DFT results

AgNa₃O₂ in Ibam, orthorhombic, F substituting for O, in the growth limit that most favours this defect | r2SCAN with HSE06 band edges (remark: further charges may be stable) | formation energy with Fermi level in mid gap: 1.77 eV
sphalerite-type CdSe, Li substituting for Cd, in the growth limit that most favours this defect | r2SCAN+rVV10 with HSE06 band edges | formation energy with Fermi level in mid gap: 0.40 eV
CPrRh₃(110) surface in Pm-3m, cubic, top layer half a layer of Rh, then PrRhC | DFT (r2SCAN) | surface energy: 1.70 J/m²
BF₆InSn in C2, monoclinic | r2SCAN+rVV10 | exfoliation energy: 8.7 meV/Å² | exfoliation energy: 26 meV/atom | exfoliation energy without relaxing the layer: 12.1 meV/Å² | layer step in vacuum level: 1.21 eV | layer thickness between outermost nuclei: 4.02 Å
LuNbO₄(010) surface in P2/c, monoclinic, top layer 2 O, then Lu | DFT (r2SCAN) | surface energy: 0.77 J/m²
Gd3CdAlS7 in P63, (10-10) surface, ending in half a plane of Cd over S, from the bulk band edges | DFT (r2SCAN) | electron affinity: 3.02 eV
Nd10S19 in P42/n, As on S's site, site 8g at 0.08 0.61 0.75, in the growth that favours it most | r2SCAN with HSE06 band edges (remark: further charges may be stable) | formation energy with Fermi level in mid gap: 0.80 eV
F₇RhSr₂(10-2) surface in P2₁/c, monoclinic, top layer F, then 2 F, F and F, from the bulk band edges | DFT (r2SCAN) | ionization energy: 6.74 eV